Simulation summary

Compound & System & Method & Remark & Result \\
\hline
the aqueous cleavage of the Mo-N bond of MoO2(OH)-NHMoO2OH (a cluster model of the oxidised surface of a nitride of Mo) by HF2⁻ & 3 further explicit waters, etchant at 1 mol/L, a path on which the metal first binds the new group & ωB97M-V/SMD//B3LYP-D4 & this method missed its lab check; includes the metal's uptake of water; the metal may hold too few waters; forms with a further bridge, which can be much lower, were left out & free energy of the pre-reaction complex with respect to the isolated reactants at 25 °C -34.1 kJ mol⁻¹; ΔG of TS1 for Mo-F bond formation at 25 °C with respect to the separate reactants -13.2 kJ mol⁻¹; relative free energy of the pre-cleavage intermediate carrying a new non-aqua ligand on the metal (25 °C, sum of isolated reactants set to zero) -32.5 kJ mol⁻¹; Gibbs energy at 25 °C of the second transition state, where the molybdenum–nitrogen bond breaks, referenced to infinitely separated reactants -26.7 kJ mol⁻¹; product-complex free energy at 25 °C, referenced to the free reactants -107.8 kJ mol⁻¹ \\
aqueous oxalic acid attack breaking the In-O bond of In(OH)$_2$(H$_2$O)-OIn(OH)$_2$(H$_2$O) (In$_2$O$_3$ cluster model) & 3 added explicit waters, c(etchant) = 1 mol/L, via initial addition of the new group to the metal & ωB97M-V/SMD//B3LYP-D4 & this method missed its lab check; includes the metal's uptake of water; the metal may hold too few waters; forms with a further bridge, which can be much lower, were left out & free energy of the pre-reaction complex with respect to the isolated reactants at 25 °C -110.7 kJ mol⁻¹; ΔG of TS1 for In-O bond formation at 25 °C with respect to the separate reactants -90.4 kJ mol⁻¹; Gibbs free energy change ΔG on going from the separated reactants to the second TS (In–O bond formation) at 25 °C -108.6 kJ mol⁻¹ \\
Si-H bond oxidation by CH3CO3H with HF in aqueous solution, SiH$_2$(GeH$_3$)-H cluster model of SiGe & extra explicit H2O: 3, etchant: 1 M and preassociated, oxidation: multistep & ωB97M-V/C-PCM//B3LYP-D4 & this method missed its lab check & free energy of the pre-reaction complex with respect to the isolated reactants at 25 °C 33.4 kJ mol⁻¹; Gibbs free energy change for forming the intermediate adduct from the separated reactants at 25 °C 103.9 kJ mol⁻¹; Gibbs energy at 25 °C of the 2nd TS (forming bond H–O, breaking bonds Si–H and O–O) minus that of the separated reactants 146.8 kJ mol⁻¹; product-complex free energy at 25 °C, referenced to the free reactants -389.9 kJ mol⁻¹ \\
aqueous scission of the Si-Si bond in Si(OH)$_2$-Si by water, assisted by NH$_3$, on the edge of a 10-atom silicon cage terminated with H, a cluster model of Si (100) & 3 additional explicit water molecules, 1 M etchant, associative mechanism & LC-ωPBE-D3(BJ)/SMD//B3LYP-D4 & this method missed its lab check & free energy of the pre-reaction complex with respect to the isolated reactants at 25 °C 5.9 kJ mol⁻¹; Gibbs free energy of the first transition state (Si-O bond formation and H transfer) relative to the separated reactants at 25 °C 49.8 kJ mol⁻¹; free-energy difference at 25 °C (first intermediate, an adduct, minus separated reactants) 40.6 kJ mol⁻¹; Gibbs free energy of TS2 (Si–Si bond cleavage) relative to the separated reactants at 25 °C 48.0 kJ mol⁻¹; second-intermediate free energy referenced to the free reactants (bond broken, entering group bonded to the centre, 25 °C) 23.9 kJ mol⁻¹; ΔG(TS3, H transfer) vs. separated reactants at 25 °C 32.6 kJ mol⁻¹ \\
aqueous oxidation of the Si-Ge bond of Si(OH)-Ge at a corner of a ten-atom cage cut from silicon and capped with H, as on a (111) face, with Si elsewhere (a cluster model of SiGe) by HO2⁻ & extra explicit H2O: 3, etchant: 1 mol/L, reaction type: multistep oxidation & ωB97M-V/SMD//B3LYP-D4 & this method missed its lab check & free energy of the pre-reaction complex with respect to the isolated reactants at 25 °C -18.5 kJ mol⁻¹; ΔG of TS1 for Si-O bond formation at 25 °C with respect to the separate reactants 21.8 kJ mol⁻¹; Gibbs free energy change for forming the intermediate adduct from the separated reactants at 25 °C -7.8 kJ mol⁻¹; Gibbs energy at 25 °C of the 2nd TS (forming bond Ge–O, breaking bonds Si–Ge and O–O) minus that of the separated reactants 16.3 kJ mol⁻¹; product-complex free energy at 25 °C, referenced to the free reactants -433.4 kJ mol⁻¹ \\
Si–N bond cleavage by aqueous NH$_2$O⁻ in the silicon nitride cluster model Si(NHSiH$_3$)$_3$-NH$_2$ & 3 additional explicit water molecules, 1 M etchant, associative mechanism & r2SCAN-D4/SMD//B3LYP-D4 & this method missed its lab check & free energy of the pre-reaction complex with respect to the isolated reactants at 25 °C 6.2 kJ mol⁻¹; Gibbs free energy of the first transition state (Si-O bond formation and H transfer) relative to the separated reactants at 25 °C 55.0 kJ mol⁻¹; free-energy difference at 25 °C (first intermediate, an adduct, minus separated reactants) 25.6 kJ mol⁻¹; Gibbs energy ΔG of transition state 2 (transfer of hydrogen) relative to the infinitely separated reactants at 25 °C 28.8 kJ mol⁻¹; ΔG(separated reactants → adduct Int2) at 25 °C -1.3 kJ mol⁻¹ \\
HF-induced splitting of Zr(OH)$_3$-OZr(OH)$_3$ (ZrO$_2$ model cluster) at its Zr–O bond under aqueous conditions & 6 added explicit waters, c(etchant) = 1 mol/L, via initial addition of the new group to the metal & ωB97M-V/C-PCM//B3LYP-D4 & this method missed its lab check; includes the metal's uptake of water; the metal may hold too few waters; forms with a further bridge, which can be much lower, were left out & free energy of the pre-reaction complex with respect to the isolated reactants at 25 °C -151.9 kJ mol⁻¹; ΔG of TS1 for Zr-F bond formation at 25 °C with respect to the separate reactants -122.1 kJ mol⁻¹; ΔG of the first intermediate (bond unbroken, new non-aqua ligand on the metal) vs. separated reactants at 25 °C -193.0 kJ mol⁻¹; G$_{rel}$ of the 2nd TS (2 H transfers, T = 25 °C, zero at isolated reactants) -150.5 kJ mol⁻¹; relative free energy of the bond-intact second intermediate bearing a new non-aqua ligand on the metal (25 °C, sum of isolated reactants set to zero) -183.1 kJ mol⁻¹; G$_{rel}$ of the 3rd TS (2 H transfers, T = 25 °C, separated reactants as reference) -130.4 kJ mol⁻¹ \\
aqueous oxidation of the Si-H bond of Si(SiH$_3$)F$_2$-H (a cluster model of silicon) by H$_2$O$_2$ with F⁻ & extra explicit H2O: 3, etchant: 1 M and preassociated, oxidation: multistep & LC-ωPBE-D3(BJ)/SMD//B3LYP-D4 & this method missed its lab check & free energy of the pre-reaction complex with respect to the isolated reactants at 25 °C 18.8 kJ mol⁻¹; Gibbs free energy of the first transition state (Si-O bond formation and H transfer) relative to the separated reactants at 25 °C 25.0 kJ mol⁻¹; Gibbs free energy change for forming the intermediate adduct from the separated reactants at 25 °C 5.7 kJ mol⁻¹; Gibbs energy of the second transition state relative to the separated reactants (Si-F forms, H-O forms, Si-H breaks, O-O breaks and H transfer, 25 °C) 82.5 kJ/mol; product-complex free energy at 25 °C, referenced to the free reactants -469.7 kJ mol⁻¹ \\
Si-O bond breaking by the HF/H$_3$O⁺ pair in the water-solvated Si(CH$_3$)$_2$(OH)-OSi(OH)$_3$ cluster model of a low-dielectric-constant organosilicate & 1 M pre-complexed etchant, +3 explicit H2O, direct reaction, no adduct formed & PBE0-D3(BJ)/SMD//B3LYP-D4 & this method missed its lab check & free energy of the pre-reaction complex with respect to the isolated reactants at 25 °C 5.3 kJ mol⁻¹; product-complex free energy at 25 °C, referenced to the free reactants 1.7 kJ mol⁻¹ \\
aqueous cleavage of the Si-As bond of SiF3-AsH2 (a cluster model of arsenic-doped silicon) by water & associative reaction in pure water with 3 more waters included explicitly & LC-ωPBE-D3(BJ)/SMD//B3LYP-D4 & this method missed its lab check & free energy of the pre-reaction complex with respect to the isolated reactants at 25 °C 30.3 kJ mol⁻¹; free-energy difference at 25 °C (first intermediate, an adduct, minus separated reactants) 12.4 kJ mol⁻¹; ΔG(separated reactants → adduct Int2) at 25 °C 12.8 kJ mol⁻¹; relative Gibbs energy of transition state 3 (Si-As cleavage and 2 H transfers, separated reactants = 0, 25 °C) 41.4 kJ mol⁻¹; product-complex free energy at 25 °C, referenced to the free reactants -56.9 kJ mol⁻¹ \\
HF$_2$⁻ attack on cluster-modeled low-k organosilicate (Si(CH$_3$)F$_2$-OSiH$_3$) in water with Si-O bond rupture & 3 additional explicit water molecules, 1 M etchant, associative mechanism & LC-ωPBE-D3(BJ)/SMD//B3LYP-D4 & this method missed its lab check & free energy of the pre-reaction complex with respect to the isolated reactants at 25 °C 32.9 kJ mol⁻¹; ΔG of TS1 for Si-F bond formation at 25 °C with respect to the separate reactants 46.0 kJ mol⁻¹; free-energy difference at 25 °C (first intermediate, an adduct, minus separated reactants) 29.4 kJ mol⁻¹; ΔG(separated reactants → adduct Int2) at 25 °C 42.2 kJ mol⁻¹; product-complex free energy at 25 °C, referenced to the free reactants 19.3 kJ mol⁻¹ \\
aqueous-phase reaction of H$_3$PO$_4$, aided by H$_3$O⁺, with the silicon nitride model compound Si(NH$_2$)(OH)$_2$-N(SiH$_3$)$_2$ to break the Si–N bond & 1 M pre-complexed etchant, +3 explicit H2O, associative route & LC-ωPBE-D3(BJ)/SMD//B3LYP-D4 & this method missed its lab check & free energy of the pre-reaction complex with respect to the isolated reactants at 25 °C -13.6 kJ mol⁻¹; ΔG of TS1 for Si-O bond formation at 25 °C with respect to the separate reactants -5.7 kJ mol⁻¹; free-energy difference at 25 °C (first intermediate, an adduct, minus separated reactants) -32.4 kJ mol⁻¹; G$_{rel}$ of the 2nd TS (2 H transfers, T = 25 °C, zero at isolated reactants) 10.3 kJ mol⁻¹; ΔG(separated reactants → adduct Int2) at 25 °C -25.3 kJ mol⁻¹; ΔG‡ for Si-N bond cleavage via TS3 measured from the separated reactants at 25 °C -12.5 kJ mol⁻¹ \\
aqueous Ge-Si scission with NH$_2$O⁻ as the etching species (GeH(SiH$_3$)$_2$-SiH$_3$ cluster for SiGe) & microsolvated by 3 additional H2O, c(etchant) = 1 mol/L, direct path without an adduct & ωB97M-V/C-PCM//B3LYP-D4 & this method missed its lab check & free energy of the pre-reaction complex with respect to the isolated reactants at 25 °C 31.0 kJ mol⁻¹; Gibbs free energy of the intermediate (bond cleaved, new group on the central atom) relative to the separated reactants at 25 °C 108.4 kJ mol⁻¹; ΔG(separated reactants → TS2) for Ge–O bond formation with transfer of H at 25 °C 124.1 kJ mol⁻¹; product-complex free energy at 25 °C, referenced to the free reactants 37.1 kJ mol⁻¹ \\
aqueous cleavage of the Si-O bond of Si(OH)$_3$-OSi(CH$_3$)$_3$ (a cluster model of a silylated oxide or low-k film) by HF & 3 additional explicit water molecules, 1 M etchant, associative mechanism & LC-ωPBE-D3(BJ)/SMD//B3LYP-D4 & this method missed its lab check & free energy of the pre-reaction complex with respect to the isolated reactants at 25 °C 16.7 kJ mol⁻¹; Gibbs energy change at 25 °C on going from the separated reactants to transition state 1 (Si-F formation accompanied by 2 H transfers) 63.2 kJ mol⁻¹; free-energy difference at 25 °C (first intermediate, an adduct, minus separated reactants) 56.2 kJ mol⁻¹; ΔG(separated reactants → adduct Int2) at 25 °C 38.2 kJ mol⁻¹; ΔG‡ for Si-O bond cleavage via TS3 measured from the separated reactants at 25 °C 47.7 kJ mol⁻¹; product-complex free energy at 25 °C, referenced to the free reactants 19.3 kJ mol⁻¹ \\
the aqueous cleavage of the Si-O bond of SiH2(GeH3)-OH (a cluster model of SiGe) by OH⁻ & 3 further explicit waters, etchant at 1 mol/L, associative path & PBE0-D3(BJ)/SMD//B3LYP-D4 & this method missed its lab check & free energy of the pre-reaction complex with respect to the isolated reactants at 25 °C -14.2 kJ mol⁻¹; ΔG of TS1 for Si-O bond formation at 25 °C with respect to the separate reactants 45.4 kJ mol⁻¹; Gibbs free energy change for forming the intermediate adduct from the separated reactants at 25 °C 8.8 kJ mol⁻¹; Gibbs free energy of TS2 (Si–O bond cleavage with H transfer) relative to the separated reactants at 25 °C 41.7 kJ mol⁻¹; product-complex free energy at 25 °C, referenced to the free reactants -15.1 kJ mol⁻¹ \\
aqueous cleavage of the Si-N bond of Si(OPO(OH)2)(OH)2-NHSiH3 (a cluster model of nitride in phosphoric acid) by H2PO4⁻ & 3 additional explicit water molecules, 1 M etchant, associative mechanism & r2SCAN-D4/SMD//B3LYP-D4 & this method missed its lab check & free energy of the pre-reaction complex with respect to the isolated reactants at 25 °C -47.6 kJ mol⁻¹; ΔG of TS1 for Si-O bond formation at 25 °C with respect to the separate reactants -11.1 kJ mol⁻¹; Gibbs free energy change for forming the intermediate adduct from the separated reactants at 25 °C -47.3 kJ mol⁻¹; Gibbs energy at 25 °C of the second transition state, where the silicon–nitrogen bond breaks, referenced to infinitely separated reactants -38.6 kJ mol⁻¹; product-complex free energy at 25 °C, referenced to the free reactants -81.8 kJ mol⁻¹ \\
the aqueous cleavage of the Si-Ge bond of SiH2(GeH3)-GeH3 (a cluster model of SiGe) by water & 6 further explicit waters, in pure water, associative path & ωB97M-V/SMD//B3LYP-D4 & this method missed its lab check & free energy of the pre-reaction complex with respect to the isolated reactants at 25 °C 23.0 kJ mol⁻¹; free-energy difference at 25 °C (first intermediate, an adduct, minus separated reactants) 96.0 kJ mol⁻¹; Gibbs energy at 25 °C of the second transition state, where the silicon–germanium bond breaks, referenced to infinitely separated reactants 102.1 kJ mol⁻¹; second-intermediate free energy referenced to the free reactants (bond broken, entering group bonded to the centre, 25 °C) 95.3 kJ mol⁻¹; product-complex free energy at 25 °C, referenced to the free reactants -30.8 kJ mol⁻¹ \\
aqueous HF + H$_3$O⁺ attack breaking the Si-O bond of Si(CH$_2$CH$_2$CF$_3$)(OH)$_2$-OSiH$_3$ (cluster model of a low-k dielectric film or a silane monolayer) & 1 M pre-complexed etchant, +3 explicit H2O, associative route & LC-ωPBE-D3(BJ)/SMD//B3LYP-D4 & this method missed its lab check & free energy of the pre-reaction complex with respect to the isolated reactants at 25 °C 25.9 kJ mol⁻¹; Gibbs energy change at 25 °C on going from the separated reactants to transition state 1 (Si-F formation accompanied by 3 H transfers) 76.1 kJ mol⁻¹; free-energy difference at 25 °C (first intermediate, an adduct, minus separated reactants) 37.5 kJ mol⁻¹; Gibbs energy ΔG of transition state 2 (transfer of hydrogen) relative to the infinitely separated reactants at 25 °C 56.7 kJ mol⁻¹; ΔG(separated reactants → adduct Int2) at 25 °C 50.4 kJ mol⁻¹; G$_{rel}$ of the 3rd intermediate (adduct, T = 25 °C, zero at isolated reactants) 50.5 kJ mol⁻¹ \\
breaking of the Si–O bond (Si(OH)$_2$-O in ring Si(OH)$_2$O(SiH$_2$O)$_3$, cluster model of SiO$_2$) by H$_3$PO$_4$ and H$_3$O⁺ in aqueous solution & 1 M pre-complexed etchant, +3 explicit H2O, associative route & ωB97M-V/SMD//B3LYP-D4 & this method missed its lab check & free energy of the pre-reaction complex with respect to the isolated reactants at 25 °C 32.1 kJ mol⁻¹; Gibbs free energy of the first transition state (Si-O bond formation and H transfer) relative to the separated reactants at 25 °C 65.3 kJ mol⁻¹; free-energy difference at 25 °C (first intermediate, an adduct, minus separated reactants) 48.5 kJ mol⁻¹; ΔG(separated reactants → adduct Int2) at 25 °C 62.0 kJ mol⁻¹; relative Gibbs energy of transition state 3 (Si-O cleavage and 2 H transfers, separated reactants = 0, 25 °C) 70.0 kJ mol⁻¹; product-complex free energy at 25 °C, referenced to the free reactants 40.8 kJ mol⁻¹ \\
aqueous cleavage of the Si-O bond of Si(OSiH3)2(O⁻)-OSiH3 (a cluster model of SiO2 in an alkali) by water (helped by H3PO4) & 3 additional explicit water molecules, 1 M etchant, associative mechanism & ωB97M-V/C-PCM//B3LYP-D4 & this method missed its lab check & free energy of the pre-reaction complex with respect to the isolated reactants at 25 °C -62.7 kJ mol⁻¹; free-energy difference at 25 °C (first intermediate, an adduct, minus separated reactants) -14.1 kJ mol⁻¹; Gibbs energy ΔG of transition state 2 (transfer of hydrogen) relative to the infinitely separated reactants at 25 °C -11.9 kJ mol⁻¹; ΔG(separated reactants → adduct Int2) at 25 °C -22.2 kJ mol⁻¹; G$_{rel}$ of the 3rd intermediate (adduct, T = 25 °C, zero at isolated reactants) -15.7 kJ mol⁻¹; ΔG(TS4) vs. separated reactants (Si–O cleavage, 25 °C) -9.6 kJ mol⁻¹ \\
the aqueous oxidation of the Si-Si bond of SiH2(OH)-SiH3 (a cluster model of silicon) by H2O2 with HF & 3 further explicit waters, etchant at 1 mol/L, its parts already together, multistep oxidation & r2SCAN-D4/SMD//B3LYP-D4 & this method missed its lab check & free energy of the pre-reaction complex with respect to the isolated reactants at 25 °C 12.0 kJ mol⁻¹; Gibbs energy change at 25 °C on going from the separated reactants to transition state 1 (Si-O formation accompanied by 5 H transfers) 53.4 kJ mol⁻¹; Gibbs free energy change for forming the intermediate adduct from the separated reactants at 25 °C 40.3 kJ mol⁻¹; G$_{rel}$ of TS2 (Si–O formation, Si–Si and O–O scission, 2 × H transfer, 25 °C, zero at isolated reactants) 50.9 kJ mol⁻¹; product-complex free energy at 25 °C, referenced to the free reactants -513.5 kJ mol⁻¹ \\
oxidation of the Ge-Ge bond in the GeH(GeH$_3$)$_2$-GeH$_3$ cluster (a model for germanium) by H$_2$O$_2$ in the presence of HCl in aqueous medium & 1 mol dm⁻³ preassociated etchant, 3 further water molecules treated explicitly, oxidation in one elementary step & ωB97M-V/C-PCM//B3LYP-D4 & this method missed its lab check & free energy of the pre-reaction complex with respect to the isolated reactants at 25 °C 51.9 kJ mol⁻¹; product-complex free energy at 25 °C, referenced to the free reactants -314.1 kJ mol⁻¹ \\
aqueous Hf-O scission with OH⁻ as the etching species (Hf(OH)F$_2$-OHf(OH)$_3$ cluster for HfO$_2$) & 3 extra explicit H2O, [etchant] = 1 M, hydrolysis pathway & ωB97M-V/C-PCM//B3LYP-D4 & this method missed its lab check; includes the metal's uptake of water; the metal may hold too few waters; forms with a further bridge, which can be much lower, were left out & free energy of the pre-reaction complex with respect to the isolated reactants at 25 °C -248.0 kJ mol⁻¹; free energy barrier to Hf–O bond breaking measured from the isolated reactants at 25 °C -172.7 kJ mol⁻¹; product-complex free energy at 25 °C, referenced to the free reactants -190.7 kJ mol⁻¹ \\
the aqueous cleavage of the Si-Si bond of Si(OH)-Si at a corner of a ten-atom cage cut from silicon and capped with H, as on a (111) face (a cluster model of silicon) by HF with H3O⁺ & 3 further explicit waters, etchant at 1 mol/L, its parts already together, associative path & ωB97M-V/SMD//B3LYP-D4 & this method missed its lab check & free energy of the pre-reaction complex with respect to the isolated reactants at 25 °C 20.3 kJ mol⁻¹; Gibbs free energy of the first transition state (Si-F bond formation and H transfer) relative to the separated reactants at 25 °C 82.0 kJ mol⁻¹; Gibbs free energy change for forming the intermediate adduct from the separated reactants at 25 °C 71.9 kJ mol⁻¹; G$_{rel}$ of TS2 (Si–Si scission + 3 H transfers, 25 °C, zero at isolated reactants) 109.9 kJ mol⁻¹; product-complex free energy at 25 °C, referenced to the free reactants -70.5 kJ mol⁻¹ \\